| Formula | Case | Theory | Remark | Result |
|---|---|---|---|---|
| O vacancy with added N near the amorphous SiO2/amorphous InGaZnO4 interface (model 2) | 1.8 Å into the amorphous SiO2 from interface 2 | DFT-r2SCAN | one site in one model; not checked against measurements | binding energy Eb referenced to an isolated N atom, positive for a bound state, with the defect charge unchanged at +2 1.36 eV; binding energy Eb referenced to an isolated N atom, positive for a bound state, with the defect charge unchanged at +1 3.52 eV; binding energy Eb referenced to an isolated N atom, positive for a bound state, with the defect charge unchanged at 0 4.39 eV; dissociation energy for release of a free N atom, EF = E_VBM of a-InGaZnO4 1.36 eV; E_bind of N (isolated-atom reference, positive = stable against loss of the atom), EF at mid-gap of amorphous InGaZnO4 1.97 eV; energy gain on capture of a free N atom (positive if bound), Fermi level at the a-InGaZnO4 conduction band minimum 3.63 eV |
| O-deficient site (V_O) with added N close to the a-Al2O3/a-InGaZnO4 interface | 2.0 Å into the amorphous Al2O3 from interface 1 | HISS | one site in one model; includes a wider rearrangement of the stack; not checked against measurements | binding energy Eb referenced to an isolated N atom, positive for a bound state, with the defect charge unchanged at +1 4.11 eV; binding energy Eb referenced to an isolated N atom, positive for a bound state, with the defect charge unchanged at 0 4.64 eV |
| an O vacancy with added N near the interface of amorphous HfO2 on amorphous In2O3 | 6.5 Å into the amorphous In2O3 from interface 1 | DFT-r2SCAN | one site in one model; a lower structure may be missing; includes a wider rearrangement of the stack; not checked against measurements | dissociation energy for release of a free N atom, EF = E_VBM of a-In2O3 7.06 eV; E_bind of N (isolated-atom reference, positive = stable against loss of the atom), EF at mid-gap of amorphous In2O3 5.94 eV; energy gain on capture of a free N atom (positive if bound), Fermi level at the a-In2O3 conduction band minimum 4.81 eV |
| O-deficient site (V_O) with added N close to the a-HfO2/a-In3GaZn2O8 interface | 6.4 Å into the amorphous In3GaZn2O8 from interface 1 | DFT-HSE06 | one site in one model; includes a wider rearrangement of the stack; not checked against measurements | binding energy Eb referenced to an isolated N atom, positive for a bound state, with the defect charge unchanged at +1 2.96 eV |
| O-deficient site (V_O) with added N close to the a-Al2O3/a-InGaZn4O7 interface | 1.9 Å into the amorphous Al2O3 from interface 1 | DFT-r2SCAN | one site in one model; a lower structure may be missing; includes a wider rearrangement of the stack; not checked against measurements | dissociation energy for release of a free N atom, EF = E_VBM of a-InGaZn4O7 3.00 eV; E_bind of N (isolated-atom reference, positive = stable against loss of the atom), EF at mid-gap of amorphous InGaZn4O7 1.68 eV |